r²SCANh gives AgSbTeO6 (space group #163) a theoretical band-gap energy of 1.73 eV.
HSE06 predicts that Ba2OSe (space group #59) has a theoretical band-gap energy of 2.92 eV.